Computed values

pyrite-type MgTe2 [Pa-3] was studied in r2SCAN+rVV10, where its calculated least direct gap equals 1.35 eV. Within r²SCAN, Ca6La2NiMn3Ge4O24 [R-3] is found to have an energy of formation of -2.58 eV/atom. Within r²SCAN, Ca2Gd2O5 [P-3] is found to have a volume of 15.0 Å³/atom. Within r²SCAN, TaAs2 [No. 12] is found to have a shear modulus of 106 GPa and a Young's modulus of 255 GPa. Sc4AsTe3 [No. 65] was studied in r²SCAN, where its volume equals 24.3 Å³/atom. Within r²SCAN, AlHfBO5 [No. 129] is found to have an energy of formation of -3.03 eV/atom. Within r²SCAN, Ta3Nb2Ir15 [P4/mmm] is found to have a density of 20.25 g/cm³, an energy above competing phases of 4 meV/atom, a cohesive energy of 7.90 eV/atom and a states at Fermi level of 0.29 per eV per atom. Within r2SCAN+rVV10, Tl2MgSnTe4 [P4/nbm] is found to have a density of 6.75 g/cm³, an energy above competing phases of 10 meV/atom and a cohesive energy of 2.97 eV/atom. Within r2SCAN+rVV10, the Ag2Mn4GeTe3 (102) surface [No. 115] is found to have a surface energy of 0.40 J/m2. WMnB [No. 63] was studied in r²SCAN, where its density equals 12.04 g/cm³, its energy above competing phases equals 89 meV/atom, its cohesive energy equals 6.07 eV/atom and its states at Fermi level equals 0.42 per eV per atom. Within r²SCAN, InO [No. 194] (non-spin-polarized) is found to have a volume of 16.5 Å³/atom. Within r2SCAN+rVV10, BiSb2S5 [No. 2] is found to have a volume of 24.7 Å³/atom.